{"compound": "Cs2CdGeCl6", "space_group": "No. 225", "method": "PET-MAD-S 1.6 (machine-learned potential)", "formation energy per atom [eV atom⁻¹]": -1.66}
{"compound": "CuGaSnTe4", "space_group": "No. 82", "system": "with the lattice vectors of CuAlSnTe4", "method": "LDA", "density of states within about 0.2 eV of the Fermi energy [states/eV per atom]": 0.069}
{"compound": "Na3TeO3F3", "space_group": "No. 146", "method": "MS0", "CBM effective mass [m_e]": 0.72}
{"compound": "CdO", "space_group": "I4/m", "system": "+3.6% uniaxial strain along [100]", "method": "DD-r²SCANH", "calculated band gap [eV]": 2.08, "experimental value": "unstrained CdO (Fm-3m): optical gap = 2.2 eV"}
{"compound": "Al3Ga2Sb2As3", "space_group": "Cm", "system": "-1% biaxial strain in the (001) plane", "method": "HSE06", "calculated minimum direct band gap [eV]": 1.722, "strain energy [meV per atom]": 2.011, "average of the two in-plane principal stresses (tension taken as positive) [GPa]": -1.288}
{"compound": "Tl2PdHgCl6", "space_group": "No. 12", "system": "sheared by +1.5% between the [001] and [010] axes", "method": "HSE06", "calculated band gap [eV]": 2.83}
{"compound": "BaCu2Sn2", "space_group": "No. 12", "method": "r2SCAN", "volume [Å³/atom]": 24.3}
{"compound": "Rb2WOCl5", "space_group": "I4mm", "system": "+1.5% uniaxial strain along [001], other dimensions held", "method": "r²SCAN+D3(BJ)", "density of states within about 0.2 eV of the Fermi energy [states/eV per atom]": 0.424, "strain energy [meV per atom]": 0.445, "applied uniaxial stress (σ > 0 for tension) [GPa]": 0.365}